Calculated properties

DFT-PBEsol run on iridium (Fm-3m), Ir-site Sn impurity at the 60° dislocation (b = 1/2⟨110⟩), b = 1/2⟨110⟩, ξ ∥ ⟨110⟩, (111) glide plane, defect repeated periodically every 8.1 Å along the line finished: distance of its best site from the core's centre = 3.6 Å
RPBE//r2SCAN+rVV10 run on fluorinated monoclinic-phase HfO2(001), 7.6 bridging F per nm², after adsorbing 7.6 HF per nm², reaction HF(g) → HF(surface, split or whole), A = 1.05 nm² per surface cell (remark: not checked against measurements; a rebuilt layer, which a real surface needn't reach; the starting surface has a lower form) finished: mean reaction energy (from zero up to this coverage) = -0.75 eV, mean reaction energy (from 5.7 per nm² up to this coverage) = -0.55 eV
DFT-HSE06 run on Cu on Si's site with added H near the interface of SiO2 on Si(001), 3.6 Å into the Si from interface 1 (remark: one site in one model) finished: net spin moment (charge state -1) = 1 μB, largest Hirshfeld spin of one atom, on Cu (charge state -1) = 0.18 μB
HSEsol run on rhombohedral perovskite lanthanum aluminate, Hf_Al–Sr_La complex, ground-state configuration in each charge state (remark: rough, as the host's stress is far from linear; not checked against measurements) finished: relaxation volume (charge +1, Fermi level at the valence band top) = 16.1 Å³, relaxation volume (charge +1, Fermi level at the conduction band bottom) = 14.4 Å³
DD-r2SCAN run on 4H-SiC (P63mc), vacancy of Si next to interstitial F, on the hexagonal site of Si, net spin 1 μB at charge 0 and 2 μB at charge -1 (remark: the spin is unsure; may be a broken-symmetry spin state; other motions may carry the capture; such barriers missed their lab check, and real ones can be far lower) finished: Marcus capture barrier (electron capture at charge 0) = 0.79 eV
ωB97M-V/C-PCM//B3LYP-D4 run on aqueous-phase reaction of HF2⁻ and NH4⁺ with the silicon cluster model SiF3-SiH3 that breaks the Si–Si bond, microsolvated by 3 additional H2O, c(preassociated etchant) = 1 mol/L, competing associative path, not the lowest path found (remark: this method missed its lab check) finished: Gibbs energy barrier at 25 °C (largest rise from the reactants or any minimum reached first) = 76.0 kJ/mol
harmonic transition-state theory on optB88-vdW//rev-vdW-DF2 run on (CH3)2NNH2* dissociation into N(CH3)2* and NH2* on Rh(111) with 9.9 preadsorbed CO per nm², lateral cell area: 1.01 nm² (remark: the same calculation in rev-vdW-DF2 missed its lab check on clean surfaces' barriers; the surface itself rearranges; the layer rearranges into a higher form than its reference, and a lower one may exist; any barrier to entering the layer is left out; the saddle is mainly another motion than the bond's breaking; may be too fast, as any rise to the separated fragments isn't counted) finished: log10 of the reaction probability per collision from the gas (300 °C, if the layer doesn't block it) = -4.4
RPBE run on nickel monosilicide (Pnma), MnP-type phase, cell edges b < a < c, uniaxial strain ⊥ (001), laterally clamped (remark: not well converged with the k-mesh, so an early peak may not be real) finished: true tensile stress (at 1.2% tensile strain) = 2.56 GPa, true tensile stress (at 3% tensile strain) = 6.12 GPa, true tensile stress (at 6% tensile strain) = 11.0 GPa, true tensile stress (at 9% tensile strain) = 14.8 GPa
G0W0@ωB97X-D3(BJ)//ωB97X-D3(BJ) run on gaseous 4-NCC6H4NH2, name: 4-aminobenzonitrile finished: binding energy of occupied level 1 (counted from the highest, with levels of like energy grouped) = 8.5 eV, binding energy of occupied level 2 (counted from the highest, with levels of like energy grouped) = 9.8 eV, binding energy of occupied level 3 (counted from the highest, with levels of like energy grouped) = 11.4 eV, binding energy of occupied level 4 (counted from the highest, with levels of like energy grouped) = 12.0 eV, binding energy of occupied level 5 (counted from the highest, with levels of like energy grouped) = 12.7 eV, binding energy of occupied level 6 (counted from the highest, with levels of like energy grouped) = 13.0 eV
RPBE on rescaled r2SCAN geometries run on titanium (P6_3/mmc), freestanding 0.51 nm (10-10) film, thickness 4 atomic layers, two Ti-terminated surfaces, each cut 0.85 Å above the underlying layer, T = 300 K, I ∥ [0001] (remark: not checked against measurements; a lower magnetic state may have been missed; functionals differ widely on its moments) finished: ballistic conductance per width = 6.06 G₀/nm, ballistic conductance per cross-sectional area = 0.913 ×10¹⁵ S/m², ratio to the bulk's ballistic conductance per area = 1.32, ratio to the bulk's conductivity (at the same constant relaxation time) = 0.985, share of the ballistic conductance in the majority spin channel = 47 %
collision-limit rate theory on PW6B95-D3(BJ)//ωB97X-D3(BJ) run on protonolysis reaction MoH(O)2I(g) + H2(g) → MoH2(O)2(g) + HI(g) (remark: the same calculation in ωB97M-V missed its lab check on rates; no saddle was found, and the real rate may be far lower) finished: log10 of an upper bound on the rate constant in cm³ molecule⁻¹ s⁻¹ (100 °C, high-pressure limit) = -28.6, log10 of an upper bound on the rate constant in cm³ molecule⁻¹ s⁻¹ (200 °C, high-pressure limit) = -24.4, log10 of an upper bound on the rate constant in cm³ molecule⁻¹ s⁻¹ (300 °C, high-pressure limit) = -21.6, log10 of an upper bound on the rate constant in cm³ molecule⁻¹ s⁻¹ (400 °C, high-pressure limit) = -19.7
DFT-r2SCAN run on a-In–Ga–Zn–O with cation ratio In:Ga:Zn = 3:1:2, O atom (bonded to 1 In and 2 Zn; 3.41 Å from the defect) at interstitial H (charge -1; as H on metal; nearest metals In at 1.9 Å, In at 2.0 Å, Zn at 2.3 Å, Zn at 2.8 Å and In at 3.2 Å) (remark: not checked against measurements; a learned potential made the glass; usually not the lowest form at this charge; without the cell's charged background, about 0.2 eV higher per unit of positive charge; with the core hole its sign may differ) finished: initial-state O 1s binding-energy shift (relative to its element's mean in the defect-free film) = -0.39 eV, initial-state O 1s binding-energy shift (relative to the same atom without the defect) = -0.08 eV
DFT-r2SCAN run on amorphous indium gallium oxide with an atomic In:Ga ratio of 2:1, O atom (bonded to 2 In and 2 Ga at 1.94 to 2.36 Å), melt-quench model no. 4, without defects (remark: such values missed their lab check; a learned potential made the glass; the sign means little, as η is near 1) finished: quadrupole coupling C_Q of ¹⁷O = 2.67 MHz, field-gradient asymmetry η = 0.92
r2SCAN-D4/SMD//B3LYP-D4 run on Si nitride Si-N scission by H3PO4 (SiF3-N(SiH3)2 cluster, aqueous phase), 4 added explicit waters, c(etchant) = 1 mol/L, along the associative path (remark: this method missed its lab check) finished: Gibbs energy of the reactant complex relative to the separated reactants (25 °C) = 22.5 kJ/mol, Gibbs energy of the first transition state relative to the separated reactants (Si-O forms, 25 °C) = 24.8 kJ/mol, Gibbs energy of the first intermediate relative to the separated reactants (adduct, 25 °C) = -5.5 kJ/mol, Gibbs energy of the second transition state relative to the separated reactants (H transfer, 25 °C) = 24.7 kJ/mol, Gibbs energy of the second intermediate relative to the separated reactants (adduct, 25 °C) = 16.3 kJ/mol, Gibbs energy of the third transition state relative to the separated reactants (Si-N breaks, 25 °C) = 15.3 kJ/mol
harmonic transition-state theory on rev-vdW-DF2 run on surface reaction TiBr4* → TiBr3* + Br* on the silicon-terminated (111) face of C54-phase TiSi2 at an initial CH3 coverage of 8.8 per nm², lateral cell area: 1.36 nm² (remark: this method missed its lab check on clean surfaces' barriers; the surface itself rearranges; the layer rearranges into a higher form than its reference, and a lower one may exist; may include a further rebuilding of the surface; may be too fast, as any rise to the separated fragments isn't counted) finished: log10 of the forward rate constant in s⁻¹ (200 °C) = -4.1, log10 of the forward rate constant in s⁻¹ (300 °C) = -1.3, log10 of the forward rate constant in s⁻¹ (400 °C) = 0.6, log10 of the reaction probability per collision from the gas (300 °C, if the layer doesn't block it) = -13.7
DFT-HSE06 run on O_i near the SiO2/Si0.75Ge0.25(001) interface, Si0.75Ge0.25 strained to Si, in a-SiO2, 3.7 Å from interface 2, nearest neighbours 1 O + 1 Si (q = 0) and 2 Si (q = -2) (remark: one site in one model; the defect moves or rebonds away from this site; its depth differs with its charge; this method missed its lab check; includes rebonding) finished: mass-weighted displacement ΔQ between the charge states (-1/-2) = 9.2 amu^½ Å